Simulation summary

At the r²SCAN level, monoclinic HfIr2 (space group C2/m) shows a field gradient Vzz (Hf) of 7.95 ×10²¹ V/m², a field gradient's asymmetry (Hf) of 0.47, a quadrupole coupling size (Hf) of 648 MHz and a highest NQR line (Hf) of 136 MHz.